r2SCAN meta-GGA run on TlInCuCl2Br2 (#65) (remark: doubtful: the average over energy may be far from the value at the Fermi level itself, and can even change the other way) finished: density of electronic states g(E) within roughly 0.4 eV on either side of the Fermi level = 0.440 states/eV per atom
DFT (PBEsol) run on Ti7Ni6 (R-3m), -0.75% biaxial strain in the (0001) plane finished: density of electronic states g(E) within roughly 0.4 eV on either side of the Fermi level = 1.188 states/eV per atom, strain energy = 1.295 meV per atom, half-trace of the in-plane stress tensor (compression negative) = -2.337 GPa
r2SCAN meta-GGA run on ordered Sc4.5Al1.5N (#164), at 4 GPa (remark: doubtful: the average over energy may be far from the value at the Fermi level itself, and can even change the other way) finished: density of electronic states g(E) within roughly 0.4 eV on either side of the Fermi level = 0.745 states/eV per atom
BEEF-vdW run on Nb5Al3C (#193) finished: density of electronic states g(E) within roughly 0.4 eV on either side of the Fermi level = 0.557 states/eV per atom
DFT (PBEsol) run on ScNi3Ga2 (#194), -1% uniaxial strain along [0001] finished: density of electronic states g(E) within roughly 0.4 eV on either side of the Fermi level = 0.504 states/eV per atom, strain energy = 0.628 meV per atom, uniaxial tensile stress (negative in compression) = -1.681 GPa
AM05 run on Ti6CrAl5 (#10) finished: density of electronic states g(E) within roughly 0.4 eV on either side of the Fermi level = 0.899 states/eV per atom
rev-vdW-DF2 run on TaW3S8 (#187), on the lattice of TaW3Se8 (remark: doubtful) finished: density of electronic states g(E) within roughly 0.4 eV on either side of the Fermi level = 0.197 states/eV per atom
r2SCAN meta-GGA run on Ba2CoPtN (#123), at 4 GPa finished: density of electronic states g(E) within roughly 0.4 eV on either side of the Fermi level = 0.318 states/eV per atom, largest local magnetic moment (spin contribution) = 1.386 μ_B
DFT (PBEsol) run on Hf3Sn5C4S2O2 (Pm) finished: density of electronic states g(E) within roughly 0.4 eV on either side of the Fermi level = 0.179 states/eV per atom
OFR2 run on Nb6Pt7 (#166) finished: density of electronic states g(E) within roughly 0.4 eV on either side of the Fermi level = 0.855 states/eV per atom
r2SCAN meta-GGA run on Ba3CaIr2O8 (#164) finished: density of electronic states g(E) within roughly 0.4 eV on either side of the Fermi level = 0.223 states/eV per atom, spin polarisation near the Fermi level = 22.60 %, largest local magnetic moment (spin contribution) = 0.498 μ_B
r2SCAN-L run on AgCu2GaS4 (#31) finished: density of electronic states g(E) within roughly 0.4 eV on either side of the Fermi level = 0.693 states/eV per atom